Crystal; System; Functional; Remark; Result
bare C54-TiSi2(001); HfI4 adsorbed, 1.57 nm² cell, gas at 10 Pa; transition-state theory on r2SCAN+rVV10; "not checked against measurements; the slab has a lower form"; log10(equilibrium coverage) of the molecularly adsorbed species at 250 °C, as a fraction of sites and with reactions neglected 0.0
bare Ru(0001) surface; "dicarbonyl(cyclopentadienyl)(ethyl)ruthenium adsorbed on a full inhibitor layer of aniline (bound by aniline → C6H6N* + ½ H2; 1.9 per nm²), surface cell area 1.57 nm², p = 10 Pa"; transition-state theory on rev-vdW-DF2//r2SCAN+rVV10; "not checked against measurements; with estimated vibrations"; log10(equilibrium coverage) of the molecularly adsorbed species at 250 °C, as a fraction of sites and with reactions neglected -1.2
a-SiO2 with a surface OH coverage of 4.1 per nm²; "HfCl4 adsorbed on a full inhibitor layer of butyl(dimethylamino)dimethylsilane (bound by SiMe2(nBu)(NMe2) + H* → SiC6H15* + C2H7N; 2.1 per nm²), surface cell area 1.45 nm², p = 10 Pa"; transition-state theory on optB88-vdW//r2SCAN+rVV10; "not checked against measurements; one patch of a glass that a learned potential made; the slab has a lower form; with estimated vibrations"; log10(equilibrium coverage) of the molecularly adsorbed species at 250 °C, as a fraction of sites and with reactions neglected -4.6
amorphous Si3N4, surface groups: 4.3 NH2/nm² + 4.3 NH/nm²; "dimethylbis(methylcyclopentadienyl)hafnium adsorbed on a full inhibitor layer of acetic acid (bound by AcOH + NH2* → C2H3O2* + NH3; 4.3 per nm²), less one molecule per cell,, surface cell area 1.16 nm², p = 10 Pa"; transition-state theory on r2SCAN+rVV10; "not checked against measurements; crowded by its periodic images; one patch of a glass that a learned potential made; the slab has a lower form; with estimated vibrations"; log10(equilibrium coverage) of the molecularly adsorbed species at 250 °C, as a fraction of sites and with reactions neglected -6.0
amorphous Al2O3 with 7.2 OH per nm²; "Mo(CO)6 adsorbed on a full inhibitor layer of HCOOH (bound by HCOOH + OH* → CHO2* + H2O; 4.5 per nm²), less one molecule per cell,, 1.11 nm² cell, gas at 10 Pa"; transition-state theory on r2SCAN+rVV10; "not checked against measurements; one patch of a glass that a learned potential made; the slab has a lower form; with estimated vibrations"; log10(equilibrium coverage) of the molecularly adsorbed species at 250 °C, as a fraction of sites and with reactions neglected -6.8
hydroxylated m-ZrO2(-111) with 4.5 bridging OH/nm²; Mo(CO)6 adsorbed, surface cell area 1.33 nm², p = 10 Pa; transition-state theory on r2SCAN+rVV10; not checked against measurements; log10(equilibrium coverage) of the molecularly adsorbed species at 250 °C, as a fraction of sites and with reactions neglected -7.0
clean TiN(100); "bis(ethylcyclopentadienyl)ruthenium adsorbed on a full inhibitor layer of thiophene (bound by thiophene → C4H3S* + ½ H2; 3.9 per nm²), surface cell area 1.78 nm², p = 10 Pa"; transition-state theory on optB88-vdW//r2SCAN+rVV10; "not checked against measurements; with estimated vibrations"; log10(equilibrium coverage) of the molecularly adsorbed species at 250 °C, as a fraction of sites and with reactions neglected -4.5
amorphous Ta2O5 with 4.7 OH per nm²; tetrakis(dimethylamido)hafnium adsorbed, 1.27 nm² cell, gas at 10 Pa; transition-state theory on optB88-vdW//r2SCAN+rVV10; "not checked against measurements; one patch of a glass that a learned potential made; the slab has a lower form"; log10(equilibrium coverage) of the molecularly adsorbed species at 250 °C, as a fraction of sites and with reactions neglected -0.1
Cu2O(100) model of the Cu native oxide, with 5.6 bridging OH sites per nm²; bis(cyclopentadienyl)dimethylhafnium adsorbed, surface cell area 1.43 nm², p = 10 Pa; transition-state theory on r2SCAN+rVV10; not checked against measurements; log10(equilibrium coverage) of the molecularly adsorbed species at 250 °C, as a fraction of sites and with reactions neglected -5.0
bare W(110) surface; "tetrakis(tert-butoxo)hafnium adsorbed on a full inhibitor layer of 3-hexyne (bound by hexyne → C6H9* + ½ H2; 3.4 per nm²), less one molecule per cell,, surface cell area 1.48 nm², p = 10 Pa"; transition-state theory on optB88-vdW//r2SCAN+rVV10; "not checked against measurements; its electronic state is in doubt; with estimated vibrations"; log10(equilibrium coverage) of the molecularly adsorbed species at 250 °C, as a fraction of sites and with reactions neglected -4.7
a-HfO2 with a surface OH coverage of 6.7 per nm²; "tricarbonyl(trimethylenemethane)ruthenium adsorbed on a full inhibitor layer of acetylacetone (enol) (bound by Hacac + OH* → C5H7O2* + H2O; 3.3 per nm²), less one molecule per cell,, surface cell area 1.19 nm², p = 10 Pa"; transition-state theory on optB88-vdW//r2SCAN+rVV10; "not checked against measurements; one patch of a glass that a learned potential made; with estimated vibrations"; log10(equilibrium coverage) of the molecularly adsorbed species at 250 °C, as a fraction of sites and with reactions neglected -8.1
amorphous TiO2 with 4.1 OH per nm²; "MoO2Cl2 adsorbed on a full inhibitor layer of butylphosphonic acid (bound by BuPO3H2 + OH* → PC4H10O3* + H2O; 3.4 per nm²), 1.46 nm² cell, gas at 10 Pa"; transition-state theory on ωB97M-V//r2SCAN+rVV10; "not checked against measurements; one patch of a glass that a learned potential made; with estimated vibrations"; log10(equilibrium coverage) of the molecularly adsorbed species at 400 °C, as a fraction of sites and with reactions neglected -8.3
Si(100)-(2×1), with one H on each dimer atom; "HfCl4 adsorbed on a full inhibitor layer of butylphosphonic acid (bound by BuPO3H2 + H* → PC4H10O3* + H2; 5.1 per nm²), less one molecule per cell,, 1.18 nm² cell, gas at 10 Pa"; transition-state theory on ωB97M-V//r2SCAN+rVV10; "not checked against measurements; with estimated vibrations"; log10(equilibrium coverage) of the molecularly adsorbed species at 250 °C, as a fraction of sites and with reactions neglected -0.6
bare Cu(111) surface; "HfCl4 adsorbed on a full inhibitor layer of butyl(dimethylamino)dimethylsilane (bound by SiMe2(nBu)(NMe2) → SiC8H20N* + ½ H2; 1.3 per nm²), surface cell area 1.48 nm², p = 10 Pa"; transition-state theory on r2SCAN+rVV10; "not checked against measurements; it binds more strongly between the inhibitors; rates may be too high at low temperature; with estimated vibrations"; log10(equilibrium coverage) of the molecularly adsorbed species at 250 °C, as a fraction of sites and with reactions neglected -8.0
bare Mo(110) surface; "MoCl5 adsorbed on a full inhibitor layer of HCOOH (bound by HCOOH → CHO2* + ½ H2; 7.2 per nm²), surface cell area 1.54 nm², p = 10 Pa"; transition-state theory on r2SCAN+rVV10; "not checked against measurements; each molecule is taken to wait as the bound ion; the adsorbed precursor is ionized, so this holds only at about one per cell; with estimated vibrations"; log10(equilibrium coverage) of the molecularly adsorbed species at 400 °C, as a fraction of sites and with reactions neglected -0.6
bare Pt(111) surface; "MoCl5 adsorbed on a full inhibitor layer of trimethoxy(propyl)silane (bound by Si(nPr)(OMe)3 → SiC6H15O3* + ½ H2; 1.8 per nm²), less one molecule per cell,, surface cell area 1.67 nm², p = 10 Pa"; transition-state theory on r2SCAN+rVV10; "not checked against measurements; with estimated vibrations"; log10(equilibrium coverage) of the molecularly adsorbed species at 400 °C, as a fraction of sites and with reactions neglected 0.0